Computed values

BS (space group P-3m1) by RPA@r²SCAN -> ΔEf -0.60 eV atom⁻¹
Cu₂PbO₂ (space group No. 141) by MACE-MPA-0 (machine-learned potential) -> ΔEf -0.76 eV atom⁻¹
PtMnO₃ (space group No. 148) by B3PW91 -> calculated band gap 3.12 eV
SnTiO₄ (space group No. 119) by RS-DDH -> calculated band gap 4.16 eV
Cd2Zn2Se3Te (space group Cm) by optPBE-vdW -> harmonic mean of the directional hole effective masses 0.170 m_e
W3S8O (space group Cmmm), at 2 GPa by MACE-MPA-0 (machine-learned potential) -> softest optical mode frequency at q = 0 (negative if unstable) -520.3 cm⁻¹
CoFeS₂ (space group No. 115) by GAM (remark: doubtful: it includes the strain energy of another functional's geometry) -> energy of mixing ΔE_mix (reference states: FeS and CoS, both in space group P4/nmm) -28.35 meV/atom
Ga₃InP₃Sb (space group No. 156), at 3 GPa by PBE0 -> calculated lowest direct bandgap 1.000 eV
V₂CuTe₄ (space group No. 12) by HSE -> magnetic moment per atom 0.56 μB per atom
CdZn4SeTe4 (space group R3m), +2.4% biaxial strain in the (10-10) plane by HSE (remark: without LO-TO splitting) -> highest Γ-point phonon frequency 209 cm⁻¹
SnAuPd₄ (space group No. 5) by MS-B86bl -> density of electronic states g(E) within roughly 0.4 eV on either side of the Fermi level 0.544 states/eV per atom
LaInTe (space group P4/nmm) by WC (remark: doubtful: it includes the strain energy of another functional's geometry) -> ΔEf -0.99 eV atom⁻¹